{"compound": "Cd4ZnS2Se3", "space_group": "R3m", "system": "-2% biaxial strain in the (0001) plane", "method": "PBEsol", "remark": "without LO-TO splitting", "highest optical phonon frequency at Γ [cm-1]": 299}